(1 1 1) Ba₂Pt₃O₈ surface (C2/m), O termination above PtO, from the bulk band edges by r2SCAN → E_vac − E_CBM 3.47 eV